DFT results

compound; space group; system; functional; remark; result
Ti adatom on a freestanding 1T-phase ZrS2 monolayer; -; -; rev-vdW-DF2; not checked against measurements; binding energy of the free neutral atom to the sheet (positive if bound) 5.28 eV
amorphous indium gallium zinc oxide with an atomic ratio of In:Ga:Zn = 3:1:1; -; "O atom (bonded to 2 In, 1 Ga and 1 Zn; 3.70 Å from the defect) at interstitial H (charge -1; as H on metal; nearest metals Zn at 1.7 Å, In at 1.9 Å, Zn at 2.3 Å, In at 2.7 Å and In at 3.3 Å)"; r²SCAN; "not checked against measurements; a learned potential made the glass; usually not the lowest form at this charge; includes a lasting rearrangement of the glass; without the cell's charged background, about 0.2 eV higher per unit of positive charge; with the core hole its sign may differ"; "initial-state O 1s binding-energy shift (relative to its element's mean in the defect-free film) 0.16 eV; initial-state O 1s binding-energy shift (relative to the same atom without the defect) -0.04 eV"
polar Pca2₁ phase of ZrO2 with 12.5 cat.% In and 12.5 cat.% Ta; -; zero external stress, random alloy modelled by one Zr24In4Ta4O64 SQS; LDA; -; "mean static permittivity (at fixed strain) 24.7; static permittivity along the long axis a (at fixed strain) 21.7; static permittivity along b (at fixed strain) 27.0; static permittivity along the polar axis c (at fixed strain) 25.6"
gas-phase dissociation SnMe3(dmp) → SnMe2(dmp) + CH3; -; dmp: 3-dimethylaminopropyl; B2GP-PLYP-D3(BJ)//ωB97X-D3(BJ); not checked against measurements; bond dissociation energy at 0 K 2.85 eV
reaction cyclo[CCHCHCHCH]* → CHCHCHCHC* on Si-terminated tetragonal MoSi2(112); -; -; harmonic transition-state theory on r2SCAN+rVV10//rev-vdW-DF2; "the same calculation in rev-vdW-DF2 missed its lab check on barriers; the surface itself rearranges; the barrier may be too low, as DFT didn't follow the whole path"; log10 of the backward rate constant in s⁻¹ (300 °C) 3.4
β-SiC; -; Zr(Si) defect, uncharged defects, concentration 1×10^20 cm^-3; HSE06 (partly with r2SCAN force constants) + T-matrix and Boltzmann transport; "the same calculation in r2SCAN missed its lab check; may not be converged in the phonon mesh; from a small supercell, whose images affect the defect strongly"; "lattice thermal conductivity at 300 K (free paths limited by boundaries to 20 nm) 31.1 W/(m K); lattice thermal conductivity at 300 K (free paths limited by boundaries to 100 nm) 67.7 W/(m K); lattice thermal conductivity at 300 K (free paths limited by boundaries to 1000 nm) 107 W/(m K)"
Sc2Al; P63/mmc; -; RPBE//rev-vdW-DF2; not checked against measurements; "harmonic free energy of formation at 200 °C -0.341 eV/atom; harmonic free energy of formation at 300 °C -0.340 eV/atom; harmonic free energy of formation at 400 °C -0.339 eV/atom"
SiH4/(2×2)-O/Ir(111) with a quarter monolayer of fcc-site O; -; undissociated, 0.98 molecules/nm²; r2SCAN+rVV10; at best metastable, as a reacted form is lower in r2SCAN+rVV10; "shortest nonbonded distance from adsorbate Si to surface Ir 3.85 Å; largest change in Si-H bond length on adsorption 0.004 Å"
a-InGaO (In:Ga = 1:1); -; "In atom (bonded to 5 O and 1 H; to 5 O without the defect; 1.98 Å from the defect) at interstitial H (charge -1; as H on metal; nearest metals Ga at 1.7 Å, In at 2.0 Å, Ga at 3.3 Å, In at 3.3 Å and In at 3.4 Å)"; r²SCAN; "not checked against measurements; a learned potential made the glass; usually not the lowest form at this charge; without the cell's charged background, about 0.2 eV higher per unit of positive charge; with the core hole its sign may differ"; "initial-state In 1s binding-energy shift (relative to its element's mean in the defect-free film) -0.38 eV; initial-state In 1s binding-energy shift (relative to the same atom without the defect) -0.30 eV"
aqueous cleavage of the Si-O bond of Si((CH2)3NH2)(OH)2-OSiH3 (a cluster model of a low-k film or a silane's monolayer) by F⁻; -; extra explicit waters: 3, etchant: 1 M, mechanism: associative; ωB97M-V/SMD//B3LYP-D4; this method missed its lab check; "electronic energy of the reactant complex relative to the separated reactants -53.0 kJ/mol; electronic energy of the first transition state relative to the separated reactants (Si-F forms) -26.9 kJ/mol; electronic energy of the intermediate relative to the separated reactants (adduct) -35.8 kJ/mol; electronic energy of the second transition state relative to the separated reactants (Si-O breaks) -12.7 kJ/mol; electronic energy of the product complex relative to the separated reactants -42.4 kJ/mol"
reaction [Sb(C2O4)(OH)(H2O)](aq) ⇌ [Sb(C2O4)(OH)2]⁻(aq) + H⁺(aq); -; ligand, in any protonation state: oxalate; r2SCAN-D4/SMD//B3LYP-D4 with no outer waters and a literature proton hydration energy; "the same calculation in ωB97M-V/SMD missed its lab check; the method's mean absolute error on like measurements is 4.0 log units"; pKa at 25 °C 2.2
gas-phase reaction Al(CH3CH(CH3)O)(CH3)2 + cyclo[NHSiH2NHSiH2] → Al(NHSiH2NHSiH2CH3)(CH3CH(CH3)O)(CH3); -; "second reactant: a molecular model of a silazane ring of two Si; surface modeled: silicon nitride"; PW6B95-D3(BJ)//ωB97X-D3(BJ); "not checked against measurements; the new group bends back onto the metal, which a surface may not allow; a structure keeps a stray imaginary mode"; reaction enthalpy at 298 K -164.2 kJ/mol
isolated Te⁰–Bi⁰ atom pair; -; lowest-lying state found, measured from the free-atom dissociation limit; scalar-relativistic ωB97M-V; "not checked against measurements; lacks spin-orbit coupling, which matters here"; "interaction energy (2 Å apart) 3.999 eV; interaction energy (2.2 Å apart) -0.235 eV; interaction energy (2.4 Å apart) -1.895 eV"
amorphous indium gallium zinc oxide with an atomic ratio of In:Ga:Zn = 1:1:4; -; "Zn atom (neighbours O at 1.89, 1.90 and 1.95 Å; nearest metal Zn at 3.11 Å; 2.48 Å from the defect) at an O vacancy (charge +2; the missing O was bonded to 1 In and 3 Zn; nearest metals In at 1.6 Å, Zn at 2.5 Å, Zn at 2.5 Å, Zn at 2.7 Å and Ga at 3.0 Å)"; r²SCAN; "not checked against measurements; a learned potential made the glass; without the cell's charged background, about 0.2 eV higher per unit of positive charge; with the core hole its sign may differ"; "initial-state Zn 1s binding-energy shift (relative to its element's mean in the defect-free film) 0.76 eV; initial-state Zn 1s binding-energy shift (relative to the same atom without the defect) 1.13 eV"
amorphous indium gallium zinc oxide with an atomic ratio of In:Ga:Zn = 2:1:2; -; "Ga atom (bonded to 4 O; to 5 O without the defect; 2.19 Å from the defect) at an O vacancy holding one H (charge +1; as H on metal; the missing O was bonded to 1 In, 1 Ga and 2 Zn; nearest metals Zn at 2.0 Å, Zn at 2.0 Å, Ga at 2.2 Å, In at 2.9 Å and Zn at 3.1 Å)"; r²SCAN; "such values missed their lab check; a learned potential made the glass; includes a lasting rearrangement of the glass"; "quadrupole coupling C_Q of ⁷¹Ga 47.0 MHz; field-gradient asymmetry η 0.16"
Ce-doped polar orthorhombic Hf0.5Zr0.5O2 (Pca2₁) with Ce on 12.5% of cation sites; -; (111) thin film under 0% epitaxial strain, equal biaxial, one Hf14Zr14Ce4O64 SQS supercell, single-domain, Cartesian 1 along the longest lattice vector of the polar cell, 3 along +P with fluorite as the zero of polarization; LDA; not checked against measurements; "piezoelectric constant e33 -1.60 C/m²; piezoelectric constant e31 -0.95 C/m²; piezoelectric constant e32 -1.32 C/m²; piezoelectric constant e15 -0.05 C/m²; piezoelectric constant e24 0.76 C/m²"